Simulation summary

| formula | symmetry | theory | strain at the best match to Fe(001) that keeps its symmetry [%] | smallest cell that fits Fe(001) within 2% [Å²] | strain at the best simple match to Fe(001) that keeps its symmetry [%] | strain at the best simple match to Fe(001) [%] |
|---|---|---|---|---|---|---|
| BaFeO2F | P4/mmm | r2SCAN | 1.9 | 16 | 1.9 | 1.9 |
| spinel AlV₂O₄ | Fd3̄m, No. 227 | r2SCAN | 1.7 | 33 | 1.7 | 1.7 |
| Be1 Mo2 O4 | Fd3̄m, No. 227 | r2SCAN | 0.2 | 33 | 0.2 | 0.2 |